DFT results

Formula, Symmetry, System, Theory, Remark, Result
Ti4FeZn, P4/mmm, -, MACE-MPA-0 (machine-learned potential), without LO-TO splitting, highest zone-center phonon 291 cm-1
Sc5Rh4Sn, P4/mmm, "neutral Rh-on-Sn antisite, 40-atom cell", SOGGA, -, density of states within about 0.4 eV of the Fermi level 0.464 states/eV per atom
SnRbCl2I, #2, "neutral chlorine vacancy (VCl), calculated in a cell of 30 atoms", sX-LDA, -, computed widest gap near the Fermi level 1.315 eV; computed gap between filled and empty levels 0.859 eV; net spin moment of the cell 1 μB; largest spin moment on one atom 0.313 μB
La8As3P3N, R-3m, "neutral As vacancy, 30-atom cell, from the pure elements", LDA, doubtful: it includes the strain energy of another functional's geometry, formation energy 3.47 eV
SnRh4Mg2Ge, #123, "neutral germanium-on-magnesium antisite (GeMg) (14-fold site), calculated in a cell of 32 atoms", PBEsol, -, density of states within about 0.4 eV of the Fermi level 0.448 states/eV per atom
Zn2Mg5Ca, #71, -, PET-OMat-S (machine-learned potential), doubtful: it relaxed to a cell whose proportions differ from the given one's by over 8%, formation energy -0.11 eV/atom
(101)-oriented ScY3Mg2 surface, #123, 10.4 Å thick, r2SCAN+SOC, doubtful: it includes the strain energy of another functional's geometry, surface energy 1.09 J/m2
SnErGe, #63, -, MACE-MPA-0 (machine-learned potential), -, formation energy -0.62 eV/atom
(010)-oriented ScYN2 surface, #12, 9.9 Å thick, PBEsol, -, ionization potential 3.15 eV
GaIn6YN8, #111, "lead-on-indium substitution (PbIn) (site 3 of 3), 1 in every 12 substituted", PET-OMat-S (machine-learned potential), -, substitution energy 1.50 eV
(110)-oriented RuMo8 surface, #139, 19.8 Å thick, HISS, doubtful: it includes the strain energy of another functional's geometry, surface energy 3.58 J/m2
SnSi3, #115, -, PET-MAD-S 1.6 (machine-learned potential), -, volume 23.5 Å³/atom